At the r²SCAN level, ScTaO4 (P21/c) shows a direction-averaged hole mass m_h (harmonic mean) of 2.522 m₀. At the HSE level, KGeAs (#186) shows a calculated min. direct gap of 0.900 eV. At the WC level, Hf₂Pb₃O₇ (#139) (at the lattice parameters of Ba₃Hf₂O₇) shows a calculated min. direct gap of 1.982 eV. At the HSE12s+SOC level, ZnAu₂AlBa (#119) (at the lattice parameters of BaMgAu₂Zn) shows a calculated band gap E_g of 0.00 eV. According to r²SCAN, Ga₃Cu₂Sc (#191) has a lowest optical-branch frequency at the BZ center (negative for an imaginary mode) of -33.73 cm-1. According to TASK, Cu₃Rh₂ (#139) (4 GPa) has a mean density of states in a window of roughly ±0.2 eV centred on E_F of 0.828 states/eV per atom, a spin polarization near the Fermi level of -49.94 % and a largest atomic spin magnetic moment of 0.752 μ_B. At the BEEF-vdW level, Al₂GaInSb₃As (#8) shows an isotropic aggregate V_S of 2.427 km s⁻¹ and a Debye temperature from elastic constants of 257.6 K. According to GGA-PBEsol, PZO (PbZrO₃) (#11) has a formation enthalpy of -2.52 eV/atom. At the HSE level, WRh2Al (P4/mmm) shows a mean density of states in a window of roughly ±0.2 eV centred on E_F of 0.202 states/eV per atom, an average Fermi velocity of 8.790 10⁵ m/s, an arithmetic mean of the Voigt and Reuss shear moduli of 163.6 GPa, an E_Hill of 409.3 GPa, an elastic modulus C11 of 552.8 GPa and an elastic modulus C12 of 111.2 GPa. According to r²SCAN, ZrScRh10 (C2/m) has a distance from zirconium to the closest atom in its first coordination shell of 2.728 Å and a longest center-to-vertex distance in the Zr coordination polyhedron of 2.801 Å. According to r²SCAN, Nb2TaRh (P4/mmm) has a resistivity–mean free path product in the basal plane of 7.870 10⁻¹⁶ Ω m² and a ρλ product along [001] of 11.08 10⁻¹⁶ Ω m². According to mBEEF, Mg₂SSe (#166) has a mean atomic volume of 18.8 Å^3/atom. At the PET-OMat-S (machine-learned potential) level, Ti₄As₅ (#87) shows a formation enthalpy of -0.75 eV/atom. According to r²SCAN+SOC, LaCa₂S₃ (#164) has a mean atomic volume of 23.9 Å^3/atom. At the MACE-MPA-0 (machine-learned potential) level, CuHg2TlTe4 (Cm) shows an arithmetic mean of the Voigt and Reuss shear moduli of 12.64 GPa, an E_Hill of 33.82 GPa, an isotropic Poisson ratio (VRH) of 0.338, a longitudinal acoustic velocity (polycrystalline average) of 2.702 km s⁻¹, an isotropic aggregate V_S of 1.337 km s⁻¹ and a Debye temperature from elastic constants of 137.1 K. At the PET-OMAD-S (machine-learned potential) level, L12 InPt₃ ((111) biaxial strain, ε = -0.8%) shows a strain energy of 2.091 meV per atom and an average in-plane stress (σ_xx + σ_yy)/2 (tensile > 0) of -2.675 GPa. At the r²SCAN level, Bi₅Ba (#12) shows a mean density of states in a window of roughly ±0.4 eV centred on E_F of 0.504 states/eV per atom. According to GGA-PBEsol, Al₂AsSb (#160) (under uniaxial strain of +1% in the [112̄0] direction, other dimensions fixed) has a calculated min. direct gap of 0.339 eV. At the PBEsol+SOC level, V6Mn4CoPd (I4/mmm) shows a mean density of states in a window of roughly ±0.4 eV centred on E_F of 0.907 states/eV per atom, a largest atomic spin magnetic moment of 0.908 μ_B and a maximum absolute m_orb over all atomic sites of 0.034 μ_B. According to r²SCAN+SOC, RuTiHf₂N₄ (#10) has a mean atomic volume of 10.7 Å^3/atom. At the GGA-PBEsol level, Mo₂V₃ (#166) (12 GPa) shows a lowest optical-branch frequency at the BZ center (negative for an imaginary mode) of 222.5 cm-1. At the HSE level, SnTiO (#156) shows a mean density of states in a window of roughly ±0.2 eV centred on E_F of 0.328 states/eV per atom and an average Fermi velocity of 6.024 10⁵ m/s. At the GGA-PBEsol level, Mg2Sn2P3As (C2) (+1.5% biaxial strain in the (001) plane) shows a calculated band gap E_g of 0.95 eV. At the LDA level, In₂Cu (#166) shows a mean density of states in a window of roughly ±0.2 eV centred on E_F of 0.394 states/eV per atom and an average Fermi velocity of 11.77 10⁵ m/s.